First-principles data

HSE gives potassium on the aluminum site (K_{Al}) in wurtzite aluminum nitride (No. 186) (in its lowest form at each charge) (remark: not checked against measurements) a defect level E(-1/-2) − E_v, hydrostatic strain with ΔV/V₀ = -1.5% of 2.211 eV, a defect level E(-1/-2) − E_v, hydrostatic strain with ΔV/V₀ = +1.5% of 2.163 eV, a thermodynamic transition level ε(-1/-2) relative to the valence band maximum under -2% biaxial strain in the (001) plane of 2.411 eV, a thermodynamic transition level ε(-1/-2) relative to the valence band maximum under +2% biaxial strain in the (001) plane of 1.934 eV, a (-1/-2) charge transition level above the VBM at -1% strain under uniaxial stress along [100], most favorable defect orientation of 2.243 eV and a (-1/-2) charge transition level above the VBM at +1% strain under uniaxial stress along [100], most favorable defect orientation of 2.146 eV. HSE gives silver on the gallium site (Ag_{Ga}) in IGZO (No. 10) (with its cations ordered, in its lowest form at each charge) (remark: the supercell may bias an open shell's anisotropy; not checked against measurements) a defect level E(0/-1) − E_v, hydrostatic strain with ΔV/V₀ = -1.5% of 1.576 eV, a defect level E(0/-1) − E_v, hydrostatic strain with ΔV/V₀ = +1.5% of 1.506 eV, a thermodynamic transition level ε(0/-1) relative to the valence band maximum under -2% biaxial strain in the (001) plane of 1.592 eV, a thermodynamic transition level ε(0/-1) relative to the valence band maximum under +2% biaxial strain in the (001) plane of 1.478 eV, a defect level E(0/-1) − E_v, uniaxially stressed along [100] to -1% strain of 1.533 eV and a defect level E(0/-1) − E_v, uniaxially stressed along [100] to +1% strain of 1.553 eV. HSE predicts that Si on N's site in beta-Si3N4 (P63/m) (in its lowest form at each charge) (remark: the supercell may bias an open shell's anisotropy; not checked against measurements) has a defect level E(+2/+1) − E_v, hydrostatic strain with ΔV/V₀ = -1.5% of 0.239 eV, a defect level E(+2/+1) − E_v, hydrostatic strain with ΔV/V₀ = +1.5% of 0.205 eV, a thermodynamic transition level ε(+2/+1) relative to the valence band maximum under -2% biaxial strain in the (001) plane of 0.305 eV, a thermodynamic transition level ε(+2/+1) relative to the valence band maximum under +2% biaxial strain in the (001) plane of 0.153 eV, a (+2/+1) charge transition level above the VBM at -1% strain under uniaxial stress along [100], most favorable defect orientation of 0.279 eV and a (+2/+1) charge transition level above the VBM at +1% strain under uniaxial stress along [100], most favorable defect orientation of 0.258 eV. HSE gives tungsten on the germanium site (W_{Ge}) in rutile germania (in its lowest form at each charge) (remark: the supercell may bias an open shell's anisotropy; not checked against measurements) a defect level E(+2/+1) − E_v, hydrostatic strain with ΔV/V₀ = -1.5% of 1.477 eV, a defect level E(+2/+1) − E_v, hydrostatic strain with ΔV/V₀ = +1.5% of 1.540 eV, a thermodynamic transition level ε(+2/+1) relative to the valence band maximum under -2% biaxial strain in the (001) plane of 1.363 eV, a thermodynamic transition level ε(+2/+1) relative to the valence band maximum under +2% biaxial strain in the (001) plane of 1.706 eV, a defect level E(+2/+1) − E_v, uniaxially stressed along [100] to -1% strain of 1.492 eV and a defect level E(+2/+1) − E_v, uniaxially stressed along [100] to +1% strain of 1.539 eV. HSE predicts that Ta on Si's site in 4H-SiC (P63mc) (in its lowest form at each charge) (remark: not checked against measurements) has a defect level E(0/-1) − E_v, hydrostatic strain with ΔV/V₀ = -1.5% of 3.112 eV, a defect level E(0/-1) − E_v, hydrostatic strain with ΔV/V₀ = +1.5% of 3.078 eV, a thermodynamic transition level ε(0/-1) relative to the valence band maximum under +2% biaxial strain in the (001) plane of 2.901 eV and a (0/-1) charge transition level above the VBM at +1% strain under uniaxial stress along [100], most favorable defect orientation of 3.061 eV. HSE gives an oxygen monovacancy complexed with tin on the hafnium site (V_{O}–Sn_{Hf}) in monoclinic hafnia (No. 14) (in its lowest form at each charge) (remark: its two charges lie on unlike sites or axes; not checked against measurements) a defect level E(+2/0) − E_v, hydrostatic strain with ΔV/V₀ = -1.5% of 3.027 eV, a defect level E(+2/0) − E_v, hydrostatic strain with ΔV/V₀ = +1.5% of 3.034 eV, a thermodynamic transition level ε(+2/0) relative to the valence band maximum under +2% biaxial strain in the (001) plane of 2.984 eV, a defect level E(+2/0) − E_v, uniaxially stressed along [100] to -1% strain of 3.039 eV and a defect level E(+2/0) − E_v, uniaxially stressed along [100] to +1% strain of 3.031 eV. HSE gives manganese on the titanium site (Mn_{Ti}) in anatase titania (No. 141) (in its lowest form at each charge) (remark: the supercell may bias an open shell's anisotropy; a doubtful electronic state; not checked against measurements) a defect level E(-1/-2) − E_v, hydrostatic strain with ΔV/V₀ = -1.5% of 3.286 eV and a defect level E(-1/-2) − E_v, uniaxially stressed along [100] to -1% strain of 3.226 eV. HSE gives a nitrogen monovacancy complexed with arsenic on the nitrogen site (V_{N}–As_{N}) in wurtzite gallium(III) nitride (No. 186) (in its lowest form at each charge) (remark: not checked against measurements) a defect level E(0/-1) − E_v, hydrostatic strain with ΔV/V₀ = -1.5% of 2.848 eV, a defect level E(0/-1) − E_v, hydrostatic strain with ΔV/V₀ = +1.5% of 2.819 eV, a thermodynamic transition level ε(0/-1) relative to the valence band maximum under -2% biaxial strain in the (001) plane of 2.740 eV, a thermodynamic transition level ε(0/-1) relative to the valence band maximum under +2% biaxial strain in the (001) plane of 2.783 eV, a (0/-1) charge transition level above the VBM at -1% strain under uniaxial stress along [100], most favorable defect orientation of 2.733 eV and a (0/-1) charge transition level above the VBM at +1% strain under uniaxial stress along [100], most favorable defect orientation of 2.788 eV. HSE gives nitrogen at an interstitial site complexed with carbon at an interstitial site (Nᵢ–Cᵢ) in diamond cubic silicon (in its lowest form at each charge) a defect level E(0/-1) − E_v, hydrostatic strain with ΔV/V₀ = -1.5% of 0.823 eV, a defect level E(0/-1) − E_v, hydrostatic strain with ΔV/V₀ = +1.5% of 0.847 eV, a (0/-1) transition level above the valence band maximum under -2% biaxial (001) in-plane strain, for the lowest-energy orientation of 0.664 eV, a (0/-1) transition level above the valence band maximum under +2% biaxial (001) in-plane strain, for the lowest-energy orientation of 0.655 eV, a (0/-1) charge transition level above the VBM at -1% strain under uniaxial stress along [110], most favorable defect orientation of 0.749 eV and a (0/-1) charge transition level above the VBM at +1% strain under uniaxial stress along [110], most favorable defect orientation of 0.792 eV. HSE gives hydrogen at an interstitial site complexed with hydrogen at an interstitial site (Hᵢ–Hᵢ) in θ-aluminum oxide (No. 12) (in its lowest form at each charge) (remark: the pair may not be bound; not checked against measurements) a defect level E(0/-2) − E_v, hydrostatic strain with ΔV/V₀ = -1.5% of 5.117 eV, a defect level E(0/-2) − E_v, hydrostatic strain with ΔV/V₀ = +1.5% of 5.029 eV, a thermodynamic transition level ε(0/-2) relative to the valence band maximum under -2% biaxial strain in the (001) plane of 5.057 eV, a thermodynamic transition level ε(0/-2) relative to the valence band maximum under +2% biaxial strain in the (001) plane of 5.089 eV, a defect level E(0/-2) − E_v, uniaxially stressed along [100] to -1% strain of 5.073 eV and a defect level E(0/-2) − E_v, uniaxially stressed along [100] to +1% strain of 5.072 eV. HSE predicts that a vacancy of S next to interstitial H in zinc-blende ZnS (F-43m) (in its lowest form at each charge) (remark: the pair may not be bound; not checked against measurements) has a defect level E(+3/+1) − E_v, hydrostatic strain with ΔV/V₀ = -1.5% of 0.269 eV, a defect level E(+3/+1) − E_v, hydrostatic strain with ΔV/V₀ = +1.5% of 0.515 eV, a (+3/+1) transition level above the valence band maximum under -2% biaxial (001) in-plane strain, for the lowest-energy orientation of 0.188 eV, a (+3/+1) transition level above the valence band maximum under +2% biaxial (001) in-plane strain, for the lowest-energy orientation of 0.433 eV, a (+3/+1) charge transition level above the VBM at -1% strain under uniaxial stress along [110], most favorable defect orientation of 0.300 eV and a (+3/+1) charge transition level above the VBM at +1% strain under uniaxial stress along [110], most favorable defect orientation of 0.401 eV. HSE predicts that the oxygen self-interstitial complexed with silicon on the zirconium site (Oᵢ–Si_{Zr}) in monoclinic zirconium dioxide (in its lowest form at each charge) (remark: the supercell may bias an open shell's anisotropy; not checked against measurements) has a defect level E(+1/0) − E_v, hydrostatic strain with ΔV/V₀ = -1.5% of 1.317 eV, a defect level E(+1/0) − E_v, hydrostatic strain with ΔV/V₀ = +1.5% of 1.357 eV, a thermodynamic transition level ε(+1/0) relative to the valence band maximum under +2% biaxial strain in the (001) plane of 1.152 eV, a defect level E(+1/0) − E_v, uniaxially stressed along [100] to -1% strain of 1.401 eV and a defect level E(+1/0) − E_v, uniaxially stressed along [100] to +1% strain of 1.246 eV.